{"formula": "V2CaBa2O8", "sg": "R-3m", "xc": "r2SCAN", "formation energy [eV per atom]": -3.08}
{"formula": "FeGe2", "sg": "P42/mnm", "xc": "HSE06", "formation energy [eV per atom]": 0.34}